Calculated properties

DFT (PBEsol) run on Al diffusion along the coincidence interface of Cu(111) with Al-terminated wurtzite AlN(0001), matched at 13:9 surface cells, rotated by 13.9°, AlN strained by -2.2% and -2.2% (remark: the same calculation in r2SCAN missed its lab check; an idealized interface) finished: solute segregation energy from the preferred site in bulk copper (negative for binding) = 0.01 eV
RPBE run on Ag diffusion along the Σ11 [1-10] symmetric tilt boundary with a (113) boundary plane in fcc Cu (remark: the same calculation in r2SCAN missed its lab check) finished: solute segregation energy from the preferred site in bulk copper (negative for binding) = -0.21 eV